Simulation summary

Calculations on hexagonal ordered W0.5Mo0.5Te1.5Se0.5 (space group #187) with r²SCAN+rVV10 yield a C11 of 149 GPa, a C12 of 32.3 GPa, a C13 of 11.3 GPa, a C33 of 45.2 GPa and a C44 of 17.5 GPa.
With r2SCAN, we obtain for cubic NbCoRuGa (space group #216) a C11 of 282 GPa, a C12 of 183 GPa and a C44 of 113 GPa.
Calculations on monoclinic SrP2S6 (space group #15) with r²SCAN+rVV10 (remark: elastically unstable) yield a C46 of 2.7 GPa.
With r2SCAN, we obtain for rhombohedral MgCr2SnSe6 (space group #146) a C11 of 123 GPa, a C12 of 49.1 GPa, a C13 of 47.9 GPa, a C33 of 109 GPa, a C44 of 42.2 GPa and a C14 of -5.7 GPa.
With r2SCAN, we obtain for filled skutterudite PrOs4As12 a C11 of 282 GPa, a C12 of 76.2 GPa and a C44 of 81.7 GPa.
With r2SCAN, we obtain for cubic BaSiF6 (space group #225) a C11 of 122 GPa, a C12 of 11.6 GPa and a C44 of 5.1 GPa.
With r2SCAN, we obtain for tetragonal UPSe (space group #129) a C11 of 159 GPa, a C12 of 54.9 GPa, a C13 of 58.7 GPa, a C33 of 117 GPa, a C44 of 43.1 GPa and a C66 of 69.0 GPa.
With r²SCAN+rVV10, we obtain for triclinic C20H22N4O6 (space group #2) a C24 of -2.5 GPa, a C25 of 1.6 GPa, a C26 of -2.3 GPa, a C34 of -5.5 GPa, a C35 of -6.3 GPa and a C36 of 1.1 GPa.
With r2SCAN, we obtain for ZnMnSe2 (space group P3m1) a C11 of 84.3 GPa, a C12 of 42.9 GPa, a C13 of 40.1 GPa, a C33 of 106 GPa, a C44 of 17.2 GPa and a C14 of -0.2 GPa.
Calculations on C6H8Br2HgN2 (space group P-1) with r²SCAN+rVV10 yield a C24 of -3.1 GPa, a C25 of -0.5 GPa, a C26 of 2.7 GPa, a C34 of -0.6 GPa, a C35 of 2.7 GPa and a C36 of -0.2 GPa.
Calculations on orthorhombic La9Ni5O19 (space group #42) with r²SCAN+U yield a C44 of 47.7 GPa, a C55 of 61.0 GPa and a C66 of 88.4 GPa.
With r2SCAN, we obtain for monoclinic Cu7Ge3 (space group #12) a C11 of 171 GPa, a C12 of 110 GPa, a C13 of 118 GPa, a C22 of 183 GPa, a C23 of 110 GPa and a C33 of 172 GPa.